CsHg$_{2}$InSe$_{4}$ (001) surface (space group I222), 13.8 Å film by r2SCAN → surface energy σ 0.1 J/m^2